With r2SCAN meta-GGA, we obtain for Gd2Mn2Ni5Cu3 (space group R3m) a modulus of rigidity of 56 GPa and an E of 147 GPa. Calculations on GaRuO4 (space group Cmmm) with r2SCAN meta-GGA yield a modulus of rigidity of 89 GPa and an E of 232 GPa.